r²SCAN+rVV10 gives SrTiO3 perovskite containing 1 titanium vacancy and 2 oxygen vacancies per 8 formula units (zero-stress geometry in P1, lowest-energy atomic arrangement found, axes chosen so that apc ≤ bpc ≤ cpc) (remark: this method missed its lab check; the cell is polar, so this may be a frozen ferroelectric's response; omits the quantum motion that keeps real SrTiO3 non-polar) a relative weight of the soft mode in the phonon part of the permittivity (E ∥ c) of 0.17.